Crystal & Symmetry & Case & Theory & Remark & Volume [Å³ per atom] \\
\hline
Ba$_{2}$V$_{2}$Se$_{2}$OF$_{2}$ & I4/mmm & +0.75% uniaxial strain along [100] & r2SCAN+D3(BJ) & not the ground state & 19 \\